r2SCAN meta-GGA run on ZB indium arsenide (remark: the host's gap nearly or wholly closes in this functional) finished: longitudinal force constant Φ_L(As–In) for the 4 In atoms nearest to As = 5.2 eV/Å²